Simulation summary

bare silicon (001) wafer surface, 2×1 reconstructed, reaction SiH3CH3(g) → SiH2CH3* + H* (dissociative adsorption) at neighbouring atoms of two dimers in one row (bare Si and bare Si), 2.36 nm² surface cell / transition-state theory on r²SCAN+rVV10 (remark: this method missed its lab check on barriers; a state with two lone dangling bonds may have a lower, spin-polarized form) / log10(k/s⁻¹) from the adsorbed state at 800 °C 10.2 / log10(k/s⁻¹) from the adsorbed state at 1000 °C 10.6
reaction CH₃C(C)CH₂* + O* → CH₃C(C)CH* + OH* on the Ru(0001) surface / harmonic transition-state theory on optB88-vdW//rev-vdW-DF2 (remark: the same calculation in rev-vdW-DF2 missed its lab check on barriers) / base-10 logarithm of the per-site forward rate constant in s⁻¹ at 200 °C and unit coverages -2.0 / base-10 logarithm of the per-site forward rate constant in s⁻¹ at 300 °C and unit coverages 0.7 / base-10 logarithm of the per-site forward rate constant in s⁻¹ at 400 °C and unit coverages 2.6 / log10 of the site-normalized backward rate constant in s⁻¹ at unit coverages, 300 °C 4.3
the reaction CH3C* → CH2C* + H* on Si-terminated C54-TiSi2(111) / r²SCAN+rVV10//rev-vdW-DF2 (remark: not checked against measurements) / ΔE_rxn (species adsorbed separately) 0.23 eV
amorphous In-Zn-O with In:Zn = 1:2, O atom (bonded to 1 In and 3 Zn; 3.28 Å from the defect) at an O vacancy (charge +2; the missing O was bonded to 2 In and 2 Zn; nearest metals In at 2.2 Å, Zn at 2.3 Å, Zn at 2.4 Å, In at 2.6 Å and Zn at 3.4 Å) / r2SCAN meta-GGA (remark: not checked against measurements; a learned potential made the glass; includes a lasting rearrangement of the glass; without the cell's charged background, about 0.2 eV higher per unit of positive charge; with the core hole its sign may differ) / initial-state O 1s binding energy relative to the average for oxygen in the defect-free film -0.01 eV / initial-state O 1s core-level binding energy shift relative to the same atom in the defect-free structure 0.28 eV